First-principles data

formula; space group; system; theory; remark; result; experiment
NaY2OF5; I-4m2; (103) surface; r2SCAN; -; γ_surf 0.7 J/m2; -
ScVO4; P2/c; -; r2SCAN; -; "ρ_calc 4.34 g cm⁻³; E_hull (compound itself excluded from the hull) 57 meV atom⁻¹; cohesive energy (E_coh) 6.43 eV per atom"; ScVO4 (I41/amd): density 3600 kg/m³
orthorhombic CsRbBa₂Hf₂Ta₂O₁₂; #63; -; r2SCAN; -; "ρ_calc 7.87 g cm⁻³; E_hull (compound itself excluded from the hull) 45 meV atom⁻¹; cohesive energy (E_coh) 6.63 eV per atom"; -
BiSb3O6; Pnma; -; r2SCAN; -; calculated E_gap 3.2 eV; -
rhombohedral Li₂Ta₄O₁₁; #167; -; r2SCANh; -; calculated E_gap 4.8 eV; -
Li2BeSiSe4; Pc; (10-1) surface; r2SCAN; -; γ_surf 0.4 J/m2; -
monoclinic Cd₃I₅; #12; -; r2SCAN+rVV10; -; "shear modulus 7 GPa; elastic modulus 19 GPa"; -
rhombohedral Ag₄Cd₂Al₃; #160; (0001) facet; r2SCAN; -; WF 4.3 eV; -
rhombohedral In₂Ge₂TeSe; #160; -; r2SCAN+rVV10; -; formation enthalpy -0.3 eV per atom; -
monoclinic Y₅TaN₆; #12; -; r2SCAN; -; "γ (most stable face and termination) 1.17 J/m2; work function ϕ of the energetically favoured termination of the easiest-to-form crystal face 1.58 eV"; -
NiRhPb3; Pnma; -; r2SCAN; -; volume per atom 22 A^3/atom; -
Mg2TiRu2; I4/mmm; -; r2SCAN; the magnetic order is undecided; total magnetic moment per atom 0.1 Bohr magnetons per atom; -
triclinic GaVSi₇O₁₈; #1; -; derived from HSE06, and from the study of self-trapping (r2SCAN+rVV10, with the carrier's self-interaction removed), with any spin-orbit correction; -; calculated conduction band minimum relative to the small hole polaron level, with any spin-orbit correction to E_g 2.69 eV; -
6H-boron nitride; -; -; r2SCAN+rVV10; -; "smallest principal effective mass of holes 0.87 m_0; m_h* along the heaviest direction 1.21 m_0; abs(E_v↑ − E_v↓) 0.00 eV; energy separation to the next band at the valence band maximum 0.00 eV"; -
orthorhombic BeSnP₂; #33; (010) facet, slab: large; the study of adsorption in HSE06 (starting from r2SCAN+rVV10's structures); -; HSE06 adsorption energy of CO -0.49 eV; -
tetragonal Sc₅Ir₄Si₁₀; #127; -; r2SCAN; -; formation enthalpy -0.9 eV per atom; -
trigonal Ir₂₈Zn₂₈B; #143; (0001) facet, slab: large; learned potential, on a structure that it relaxed and DFT didn't; -; "E_ads(Cl) from an ML potential on its own relaxed geometry without DFT relaxation -1.52 eV; OH adsorption energy E_ads by machine-learned force field (MLFF-optimised geometry, not re-optimised with DFT) -1.59 eV; machine-learning force field (MLFF) ΔE_ads(Cl) − ΔE_ads(OH) after MLFF relaxation with no DFT refinement 0.06 eV"; -
cubic MnTi₃N₄; #221; -; r2SCAN; -; "largest atom-resolved magnetic moment 3.35 μB; μ_0M 0.55 T; absolute DOS spin polarization at E_F 7 %; energy by which FM order is favored over the best competing order 55 meV per magnetic atom"; -
hexagonal ZrNiPd₂; #194; -; r2SCAN; -; "ρ_calc 10.02 g cm⁻³; E_hull (compound itself excluded from the hull) 43 meV atom⁻¹; cohesive energy (E_coh) 5.30 eV per atom; DOS at E_F 0.19 per eV per atom"; -
Ta3Ni2Si; Fd-3m; compare: mixture; BEEF-vdW; -; "E_f (BEEF-vdW) -0.391 eV per atom; BEEF-vdW ensemble standard deviation of the formation energy 0.098 eV per atom; spread in the energy relative to the mixture of competing phases 17 meV atom⁻¹; fraction of the ensemble in which it is lower in energy than the mixture of competing phases 0.00 %"; -
CuPdO2; Pmmm; -; r2SCAN; -; bulk modulus B 174 GPa; -
monoclinic Zr₄GeTa₂O₁₄; #15; -; r2SCAN; -; calculated E_gap 2.8 eV; -
monoclinic ordered Sn₀.₅Si₀.₅F₃; #15; -; TASK; -; calculated E_g^dir − E_g (TASK) 0.00 eV; -
orthorhombic PdGe₂; #58; -; r2SCAN; -; total magnetic moment per atom 0.0 Bohr magnetons per atom; -
trigonal La₁₃Nd₆O₂₈; #164; -; r2SCAN; -; "ρ_calc 6.81 g cm⁻³; E_hull (compound itself excluded from the hull) 55 meV atom⁻¹; DOS at E_F 0.05 per eV per atom"; -
BaSiO3; P212121; -; HSE06; -; calculated E_gap 6.4 eV; -
tetragonal BaCu₂O₄; #127; -; r2SCAN+U; -; volume per atom 16 A^3/atom; -
tetragonal Nb₅O₄; #87; -; PBEsol; -; total magnetic moment per atom 0.0 Bohr magnetons per atom; -
orthorhombic Cs₂CuTaSe₄; #59; -; r2SCAN+rVV10; -; total magnetic moment per atom 0.0 Bohr magnetons per atom; -
Ag2HgSiTe4; I-4; -; r2SCAN+rVV10; -; "shear modulus 14 GPa; elastic modulus 38 GPa"; -
rhombohedral Ga₃PSe₂; #160; -; vdW-DF-cx; -; total magnetic moment per atom 0.0 Bohr magnetons per atom; -
monoclinic AgAuSe; #12; (101̄) facet; r2SCAN; -; γ_surf 0.3 J/m2; -